DFT results

Compound; Space group; System; Theory; Remark; Vertical optical emission energy, defect to valence band, charge -3 before capture [eV]
monoclinic HfO2; P21/c; interstitial B, net spin 1 μB at charge -2 and 0 μB at charge -3, in a metastable form at charge -3; HSE06; "one charge is never the lowest (negative U); the host also self-traps holes; such energies were too low in their lab check"; 3.78